DFT results

crystal; space group; method; remark; HSE06 electron affinity [eV]; IP (HSE06) [eV]
(101) ZnHfTa₂O₈ surface; No. 3; HSE06, as a correction to r2SCAN; a learned potential puts a cut that couldn't be used 0.22 J/m² lower; 3.04; 8.52